We ran DFT-HSE06 on MoPO₅ (space group C2/c) (at a pressure of 2 GPa) and found that its largest spin moment on one atom is 0.876 μB.

We ran PBEsol+SOC on MnGe₃SSe₃ (space group Cm) (remark: not the ground state) and found that its largest spin moment on one atom is 4.150 μB and its largest orbital moment on one atom, in size is 0.011 μB.

When cubic CsMnCl₃ ((001)-plane biaxial strain: +3%) is calculated with DFT-HSE06, the largest spin moment on one atom is 4.544 μB.

When CoPtBr6 (space group C2/m) (spins alternating (110) planes) is calculated with rVV10, the largest spin moment on one atom is 2.421 μB and the energy relative to the ferromagnetic start is -7.60 meV per Co atom.